Calculated properties

| compound | system | theory | remark | r(Cl-Ge) [Å] | bond length between adsorbate Cl and surface Ge [Å] | Δz above the uppermost heavy atom of the adsorbate-free surface [Å] |
|---|---|---|---|---|---|---|
| clean Ge(100)-p(2×2) surface with asymmetric dimers | Cl atom (in Cl2Ge; bonded to Ge, and to Ge of the surface; one of 2 alike) of reacted GeCl4 (split into Cl2Ge (on Ge) and 2 × Cl (on Ge)), adsorbed at a surface density of 0.78 × 10¹⁴ per cm² | r2SCAN+rVV10 | other products may be lower | 2.44 | 2.44 | 1.8 |